Crystal; Space group; Method; Remark; Result
Ni1 Pt1 Ti1 Zn1; F222; revTPSS; doubtful: the average over energy may be far from the value at the Fermi level itself, and can even change the other way; electronic DOS in a window of about ±0.4 eV centered on the Fermi energy 0.658 states/eV per atom
Fe1 Mn1 Ni10; C2/m; r²SCAN+rVV10; -; "electronic DOS in a window of about ±0.4 eV centered on the Fermi energy 0.731 states/eV per atom; spin polarization P close to the Fermi level -60.34 %; maximum atom-resolved spin moment 3.573 μ_B"
Co1 Hf1 Pt2; P4/mmm; PBEsol+SOC; -; "electronic DOS in a window of about ±0.4 eV centered on the Fermi energy 0.639 states/eV per atom; maximum atom-resolved spin moment 0.869 μ_B; maximum absolute site-resolved orbital moment m_orb 0.020 μ_B"
Mo4 Nb1 W1; P-1; r²SCAN+SOC; -; electronic DOS in a window of about ±0.4 eV centered on the Fermi energy 0.485 states/eV per atom
Co6 Hf1 Sc4 Zr1; I4/mmm; HSE06 hybrid DFT; -; "electronic DOS in a window of about ±0.4 eV centered on the Fermi energy 0.374 states/eV per atom; spin polarization P close to the Fermi level 16.27 %; maximum atom-resolved spin moment 1.532 μ_B; excess enthalpy over a mechanical mixture of P4/mmm Sc2ZrCo3 and P4/mmm Sc2HfCo3 0.180 meV per atom"
Ca2O2Br2Cl; Cm; DFT-LDA; -; "electronic DOS in a window of about ±0.4 eV centered on the Fermi energy 0.343 states/eV per atom; maximum zone-centre vibrational frequency of the computational cell 1069 cm-1"
Cd1 Cu2 S1 Se1 Sn1 Te2; Cm; DFT-LDA; -; "electronic DOS in a window of about ±0.4 eV centered on the Fermi energy 0.143 states/eV per atom; maximum zone-centre vibrational frequency of the computational cell 292.4 cm-1"
Al2 As1 Ga1 N2; P3m1; HSE06 hybrid DFT; -; electronic DOS in a window of about ±0.4 eV centered on the Fermi energy 0.094 states/eV per atom